Simulation summary

Task: estimate the transition-state theory on r²SCAN+rVV10 result for the reaction O-Mn(EtCp)* + HCOOH → O-Mn(O2CH)* + EtCpH (co-reactant's ligand exchange; following O-H* + Mn(EtCp)2 → O-Mn(EtCp)* + EtCpH; the grafted Mn is bonded to one O and one OH of the surface) on α-cristobalite SiO2(101) surface with a single-silanol density of 4.9 nm⁻² (A = 1.63 nm² per surface cell) (remark: this method missed its lab check on barriers; the products lie above the transition state).
Answer: log10 of the rate coefficient in s⁻¹ for crossing the barrier out of the adsorbed state at 100 °C 8.4, log10 of the rate coefficient in s⁻¹ for crossing the barrier out of the adsorbed state at 200 °C 9.4, log10 of the rate coefficient in s⁻¹ for crossing the barrier out of the adsorbed state at 300 °C 10.1 and log10 of the rate coefficient in s⁻¹ for crossing the barrier out of the adsorbed state at 400 °C 10.5